Computed values

Q: What does r2SCAN ΔSCF on r2SCAN+rVV10 geometries give for a surface Mo atom (bonded to H and 10 Mo, and to 3 C of the adsorbate; 0.2 Å above the adsorbate-free surface's top heavy atom) beside reacted Mo(C6H6)2 (split into C12H11Mo (on Mo) and H (on Mo)) on adsorbate-free Mo (110) facet (coverage 0.89 per nm²) (remark: its lab check passed, but had no case like this; other products may be lower)?
A: The Mo 3d5/2 core-level binding energy relative to E_F (calibrated against one experimental peak) is 227.95 eV, the E_B(Mo 3d5/2) − E_B(substrate Mo 3d5/2) is 0.05 eV, the Mo 3d5/2 initial-state shift vs. the substrate line is 0.16 eV and the Mo 3d5/2 XPS shift due to final-state effects, measured from the substrate's own peak is -0.11 eV.